Calculated properties

fergusonite lanthanum niobate (space group C2/c, #15), Na_La defect, on 1 of 4 sublattice sites; r2SCAN meta-GGA (remark: doubtful: it includes the strain energy of another functional's geometry); substitution energy: 10.07 eV
Rh₃Cu (100) (space group I4/mmm, #139), thickness t = 5.6 Å; HSE06 hybrid DFT; calculated band gap: 0.00 eV
CsCl-type RuSi (space group Pm-3m); DFT-LDA; density of states within about 0.4 eV of the Fermi level: 0.165 states/eV per atom
Ti₂SiMoC₄ (space group P3m1, #156), neutral Ti_Mo defect (site 2 of 2), supercell size: 48 atoms, reference: pure elements; MS-B86bl (remark: doubtful: it includes the strain energy of another functional's geometry); formation energy: -1.51 eV
Sc₂PAs (space group R3̄m, #166), neutral Va_As defect, calculated in a cell of 28 atoms; r²SCAN+D3(BJ); density of states within about 0.4 eV of the Fermi level: 0.233 states/eV per atom
Ba₂CaAu (space group P4/mmm, #123), neutral Caᵢ defect, supercell size: 32 atoms, reference: pure elements; HSE06 hybrid DFT (remark: doubtful: it includes the strain energy of another functional's geometry); formation energy: 1.66 eV
La₈RuIrPt₂ (space group P2/m, #10), neutral Va_La defect (next to 1 Ir and 2 Pt), supercell size: 24 atoms, reference: pure elements; HSE06 hybrid DFT (remark: doubtful: it includes the strain energy of another functional's geometry); formation energy: 2.46 eV
NbPd₁₂Sn₃ (space group P4/mmm, #123), Ge_Sn defect (site 2 of 2), on 1 of 6 sublattice sites; HSE06 hybrid DFT; density of states within about 0.4 eV of the Fermi level: 0.258 states/eV per atom
mitrofanovite Pt₃Te₄, Re_Pt defect (next to 3 Pt and 3 Te), on 1 of 12 sublattice sites; vdW-DF2; density of states within about 0.4 eV of the Fermi level: 0.471 states/eV per atom
AlB₂P₂As (100) (space group I4̄m2, #119), thickness t = 5.2 Å; PET-OMAD-S+D3(BJ) (machine-learned potential) (remark: doubtful: the cell's symmetry or starting geometry may have kept it from a lower structure); surface energy: 1.65 J/m2
MgCd₂HgTe₄ (space group I4̄, #82); HSE06 hybrid DFT; formation energy: -0.62 eV/atom
Nb2AlC MAX phase (space group P63/mmc), Cr substituting for Al, 1 in 8; HSE06 hybrid DFT (remark: doubtful: it includes the strain energy of another functional's geometry); substitution energy: 1.76 eV
Cd₂MgHg₃Zn₂S₈ (space group C2, #5); DFT (PBEsol); electron effective mass: 0.09 m_e
Au₅Cu₃ (space group Cmmm, #65); DFT (PBEsol); density of states within about 0.4 eV of the Fermi level: 0.285 states/eV per atom
KInH (space group R-3m), neutral Kr interstitial, 24-atom cell, from the pure elements; LAK (remark: doubtful: it includes the strain energy of another functional's geometry); formation energy: 0.36 eV
Au3Sn4 (space group C2/m); WC; density of states within about 0.2 eV of the Fermi level: 0.380 states/eV per atom
TiTe₅ (space group Cmcm, #63); rVV10; formation energy: -0.29 eV/atom
Ga₈Te₄SeS₃ (space group Pm, #6), neutral Va_Ga defect (site 7 of 8), supercell size: 32 atoms, reference: pure elements; r²SCAN+D3(BJ) (remark: doubtful); formation energy: 2.12 eV
Ti₂AlC MAX phase (space group P6₃/mmc, #194), W_Ti defect, on 1 of 16 sublattice sites; MS-B86bl (remark: doubtful: it includes the strain energy of another functional's geometry); substitution energy: 0.79 eV
Mg₃Au₄Zn (110) (space group P4/mmm, #123), thickness t = 6.9 Å; rev-vdW-DF2 (remark: doubtful: it includes the strain energy of another functional's geometry); surface energy: 0.99 J/m2
Sc₄Pd₂Ag, (0001) slab, approximately 15 Å thick, indexed in the unit cell of the ordered structure; DFT (PBEsol); work function: 2.76 eV
Ti2Mo2Ru (space group I4/mmm), Sc substituting for Ti, 1 in 10; r2SCAN meta-GGA; lattice constant a: 3.117 Å; lattice constant c: 15.77 Å; mean distance from the doped site to its 14 nearest neighbours: 2.919 Å; change in volume per atom: 1.029 %
dicalcium manganate, (010) slab, approximately 14 Å thick, indexed in the unit cell of the ordered structure; TASK; magnetic moment: 0.43 μB/atom
KSb₄F₁₃ (space group I4̄, #82), neutral Va_F defect (site 4 of 4), supercell size: 36 atoms, reference: pure elements; DFT (PBEsol); formation energy: 4.58 eV